Computed values

double perovskite La₂CoTiO₆ (at a temperature of 600 K) was studied in r2SCAN+U, where its phonon thermal conductivity along the a axis equals 2.4 W m-1 K-1, its lattice thermal conductivity along [010] equals 1.9 W m-1 K-1 and its LTC along the c-axis equals 2.4 W m-1 K-1. Cs2AgTaS4 (Fddd) (at 300 K) was studied in r2SCAN+rVV10, where its median v_g (heat carriers, highest-κ direction) equals 1.3 km/s and its median lifetime of the phonons responsible for heat conduction along the easiest heat-flow direction equals 2.2 ps. Within r2SCAN+rVV10, cubic Sn₃As₄ (No. 215) is found to have a heat of formation of -0.07 eV/atom. Within r2SCAN meta-GGA, cubic Y₃Au₃Sb₄ (No. 220) (at a temperature of 300 K) is found to have a heat-carrier mean free path (median) of 48 nm, a median heat-carrier speed of 1.9 km/s and a τ_median of heat-conducting phonons of 25 ps.